{"formula": "two-atom system of uncharged V and Lu in free space", "case": "lowest unrestricted SCF solution located", "xc": "scalar-relativistic r2SCAN", "twice the total spin projection (2S_z) at 0.3 Å": 0.00, "twice the total spin projection (2S_z) at 0.35 Å": 0.00, "twice the total spin projection (2S_z) at 0.4 Å": 0.00, "twice the total spin projection (2S_z) at 0.45 Å": 0.00, "twice the total spin projection (2S_z) at 0.5 Å": 0.00, "twice the total spin projection (2S_z) at 0.6 Å": 0.00}
{"formula": "an isolated pair of neutral N and I atoms", "case": "lowest electronic state found, spin-unrestricted", "xc": "scalar-relativistic r2SCAN", "twice the total spin projection (2S_z) at 0.2 Å": 0.00, "twice the total spin projection (2S_z) at 0.25 Å": 0.00, "twice the total spin projection (2S_z) at 0.3 Å": 0.00, "twice the total spin projection (2S_z) at 0.35 Å": 0.00, "twice the total spin projection (2S_z) at 0.4 Å": 2, "twice the total spin projection (2S_z) at 0.45 Å": 2}
{"formula": "two-atom system of uncharged Ni and Zn in free space", "case": "lowest unrestricted SCF solution located", "xc": "scalar-relativistic MP2", "remark": "unlike r2SCAN's", "twice the total spin projection (2S_z) at 0.8 Å": 4, "twice the total spin projection (2S_z) at 1.2 Å": 2, "twice the total spin projection (2S_z) at 1.8 Å": 0.00, "twice the total spin projection (2S_z) at 2 Å": 0.00, "twice the total spin projection (2S_z) at 2.2 Å": 0.00}
{"formula": "two-atom system of uncharged He and Cs in free space", "case": "lowest unrestricted SCF solution located", "xc": "scalar-relativistic r2SCAN", "remark": "spin-contaminated, so the true ground state's may differ", "twice the total spin projection (2S_z) at 0.1 Å": 1, "twice the total spin projection (2S_z) at 0.125 Å": 1}